Calculated properties

At the LAK on r2SCAN geometries level, a Ga atom (neighbours O at 1.78, 1.80 and 1.81 Å; nearest metal Ga at 2.58 Å; 1.83 Å from the defect) at an O vacancy (charge +1; the missing O was bonded to 3 Ga; nearest metals Ga at 1.8 Å, Ga at 2.0 Å, Ga at 2.4 Å, Ga at 2.8 Å and Zn at 3.4 Å) in amorphous InGaZnO4 (cooled at 3 K/ps) (remark: not checked against measurements; a learned potential made the glass; the isotropic part lacks core polarization; this form is never the stable one in HSE06) shows a ⁶⁹Ga isotropic hyperfine coupling constant of 119 MHz, a ⁶⁹Ga hyperfine tensor eigenvalue closest to zero of 64.0 MHz, an intermediate-magnitude principal value of the ⁶⁹Ga hyperfine tensor of 74.0 MHz and a ⁶⁹Ga hyperfine principal value (largest in magnitude) of 219 MHz.
At the HSE06 on r2SCAN geometries level, a Ga atom (neighbours O at 1.82, 1.85, 1.87 and 1.87 Å; nearest metal Ga at 2.79 Å; 4.12 Å from the defect) at an O vacancy (charge +1; the missing O was bonded to 3 Ga; nearest metals Ga at 1.6 Å, Ga at 2.3 Å, Ga at 2.5 Å, Ga at 2.9 Å and Ga at 3.3 Å) in a-Ga-Zn-O (cation ratio Ga:Zn = 5:1) (remark: not checked against measurements; a learned potential made the glass; it may ionize in a larger cell; this method's Ga and In couplings were 30 to 70% too small in two measured radicals; the isotropic part lacks core polarization; this form is never the stable one in HSE06) shows a ⁶⁹Ga isotropic hyperfine coupling constant of 131 MHz, a ⁶⁹Ga hyperfine tensor eigenvalue closest to zero of 128 MHz, an intermediate-magnitude principal value of the ⁶⁹Ga hyperfine tensor of 128 MHz and a ⁶⁹Ga hyperfine principal value (largest in magnitude) of 137 MHz.
According to LAK on r2SCAN geometries, a Ga atom (neighbours O at 1.83, 1.86, 1.86 and 1.87 Å; nearest metal Ga at 3.05 Å; 4.07 Å from the defect) at an O vacancy (charge +1; the missing O was bonded to 3 Ga; nearest metals Ga at 1.7 Å, Ga at 1.9 Å, Ga at 2.4 Å, Ga at 3.3 Å and Ga at 3.6 Å) in Ga2O3 in the amorphous state (remark: not checked against measurements; a learned potential made the glass; the isotropic part lacks core polarization; this form is never the stable one in HSE06) has a ⁶⁹Ga isotropic hyperfine coupling constant of 85.7 MHz, a ⁶⁹Ga hyperfine tensor eigenvalue closest to zero of 82.6 MHz, an intermediate-magnitude principal value of the ⁶⁹Ga hyperfine tensor of 82.8 MHz and a ⁶⁹Ga hyperfine principal value (largest in magnitude) of 91.7 MHz.
At the HSE06 on r2SCAN geometries level, a Ga atom (neighbours O at 1.85, 1.86 and 1.92 Å; nearest metal Ga at 3.02 Å; 1.77 Å from the defect) with the most spin in its sphere at an O vacancy (charge +1; the missing O was bonded to 2 Ga and 2 Zn; nearest metals Ga at 1.8 Å, Zn at 2.1 Å, Ga at 2.4 Å, Zn at 2.5 Å and Ga at 3.4 Å) in a-Ga-Zn-O (cation ratio Ga:Zn = 2:1) (remark: not checked against measurements; a learned potential made the glass; this method's Ga and In couplings were 30 to 70% too small in two measured radicals; the isotropic part lacks core polarization; this form is never the stable one in HSE06) shows a ⁶⁹Ga isotropic hyperfine coupling constant of 3110 MHz, a ⁶⁹Ga hyperfine tensor eigenvalue closest to zero of 3028 MHz, an intermediate-magnitude principal value of the ⁶⁹Ga hyperfine tensor of 3029 MHz and a ⁶⁹Ga hyperfine principal value (largest in magnitude) of 3272 MHz.
At the LAK on r2SCAN geometries level, a Ga atom (neighbours O at 1.83, 1.84 and 1.96 Å; nearest metal Zn at 3.02 Å; 1.87 Å from the defect) with the most spin in its sphere at an O vacancy (charge +1; the missing O was bonded to 2 Ga and 1 Zn; nearest metals Ga at 1.9 Å, Zn at 1.9 Å, Ga at 2.5 Å, Zn at 3.0 Å and Ga at 3.4 Å) in a-Ga-Zn-O (cation ratio Ga:Zn = 1:1) (remark: not checked against measurements; a learned potential made the glass; the isotropic part lacks core polarization; this form is never the stable one in HSE06) shows a ⁶⁹Ga isotropic hyperfine coupling constant of 1769 MHz, a ⁶⁹Ga hyperfine tensor eigenvalue closest to zero of 1699 MHz, an intermediate-magnitude principal value of the ⁶⁹Ga hyperfine tensor of 1701 MHz and a ⁶⁹Ga hyperfine principal value (largest in magnitude) of 1906 MHz.